First-principles data

β-Si3N4(0001) functionalized with NH2 at 6.0/nm² and NH at 6.0/nm², band of the rock of CH3 bonded to N (the 2nd highest in wavenumber of 4 such; one mode per cell) at the reacting site after the step N-H* + SiMe3(NMe2) → N-SiMe2(NMe2)* + CH4, cell covering 1.5 square nanometres by DFT (PBEsol) (remark: not checked against measurements; the product may have lower forms) => infrared band strength per cell for out-of-plane polarisation 0.9 km/mol